Crystal, Symmetry, Method, Energy of formation [eV/atom]
Eu₂CdAs₂, Cmc2₁, r2SCAN+rVV10, -1.2
ordered SrSe₀.₈S₀.₂, I4/mmm, r2SCAN+rVV10, -2.4
Cu₂HfTe₃, C2/m, DFT-r2SCAN, -0.6
Hg₃BeTe₄, P4̄3m, r2SCAN+rVV10, -0.2
NdSBr, P2₁/c, r2SCAN+rVV10, -2.3
KPrF₄, Pnma, DFT-r2SCAN, -4.0
BaPr₂PdO₅, P4/mbm, DFT-r2SCAN, -2.8
NiRhP, P6̄2m, DFT-r2SCAN, -0.6
BaLa2In2O7, P42/mnm, DFT-r2SCAN, -2.8
Zr₃As₂, Pnma, DFT-r2SCAN, -1.2
AgTeS, P1, r2SCAN+rVV10, 0.0
Sr₆Mg₇H₂₆, C2/m, DFT-r2SCAN, -0.5